First-principles data

Calculations on corundum-type indium oxide(0001) [R-3c] (slab thickness = 4.9 Å) with PBEsol yield an ionisation energy of 5.6 eV. In the lab, In2O3 (Ia-3) shows an ionisation energy of 8.15 eV.